Simulation summary

amorphous-phase In₂O₃, O atom (neighbours In at 2.13 Å (which has 6 O), In at 2.15 Å (5 O), In at 2.18 Å (6 O), In at 2.43 Å (5 O); 3.04 Å from the defect) at an O vacancy (charge +2; the missing O was bonded to 3 In; nearest metals In at 2.1 Å, In at 2.5 Å, In at 3.3 Å, In at 3.4 Å and In at 3.5 Å) by LAK with a full core hole on r²SCAN geometries (remark: such values missed their lab check; a learned potential made the glass; includes a lasting rearrangement of the glass) → E_onset(with defect) − E_onset(without defect) for the same atom's O K-edge absorption -0.68 eV, ΔE_centroid (O K-edge XAS, relative to the same atom without the defect) -0.03 eV
gaseous Ga2(C3H7S)6 (C3H7S has SMILES CC(C)[S-]), from the crystal with space group P-1, 1 formula unit per primitive cell, hypothetical packing copied from the Al analogue, an ordered model of a disordered crystal by rev-vdW-DF2 → μ 0.00 D, mean bond length ⟨d(Ga–S)⟩ 2.315 angstrom
michenerite (BiPdTe), crystal structure from r2SCAN by r2SCAN (remark: without dispersion, so weakly bound layers or chains may lie too far apart) → areal ballistic conductance for transport normal to the (001) plane 0.362 ×10¹⁵ S/m², areal ballistic conductance for transport normal to the (110) plane 0.336 ×10¹⁵ S/m², areal ballistic conductance for transport normal to the (111) plane 0.340 ×10¹⁵ S/m²
reactant complex for gas-phase oxidative addition of NH₃ to MoI₄ to give MoH(NH₂)I₄, S = 1 by PBE0-D3(BJ)//ωB97X-D3(BJ) (remark: not checked against measurements) → enthalpy change from the free reactants at 298 K -93.9 kJ/mol
L12 TaRh3 (Pm-3m), r2SCAN structure by LAK → areal ballistic conductance for transport normal to the (001) plane 0.747 ×10¹⁵ S/m², areal ballistic conductance for transport normal to the (110) plane 0.720 ×10¹⁵ S/m², areal ballistic conductance for transport normal to the (111) plane 0.733 ×10¹⁵ S/m²
the reaction Ru(acac)2(CO)2(g) + 1/3 Si3H8(g) → RuSi(s) + 2 CH3CHO(g) + 2 C2H4(g) + 4 CO(g) + 1/3 H2(g), acac: acetylacetonate by RPBE//rev-vdW-DF2 (remark: this method missed its lab check, putting depositions too far uphill) → reaction energy without zero-point or thermal corrections 3.39 eV, free energy of reaction, ΔG_r, at 200 °C and a partial pressure of 1 bar for each gas -2.27 eV, free energy of reaction, ΔG_r, at 300 °C and a partial pressure of 1 bar for each gas -3.35 eV, free energy of reaction, ΔG_r, at 400 °C and a partial pressure of 1 bar for each gas -4.42 eV
scission by HF(aq) with H₃PO₄(aq) of the Si–N bond in the SiF₃-N(SiH₃)₂ cluster model of SiN_x, reactants plus 3 explicit H2O, preformed etchant complex conc. 1 M, associative mechanism by ωB97M-V/C-PCM//B3LYP-D4 (remark: this method missed its lab check) → ΔG(separated reactants → adduct IM3) at 25 °C -17.3 kJ/mol, ΔG_TS4 relative to the sum of the isolated reactants (Si-N scission, T = 25 °C) 3.8 kJ/mol, G_rel of the product complex (25 °C, reference: infinitely separated reactants) -28.7 kJ/mol
gaseous TaF5(AsH3)⁺, doublet, in loosely held pieces, cation of: (arsine)pentafluorotantalum by ωB97X-D3(BJ) → ZPE 0.965 eV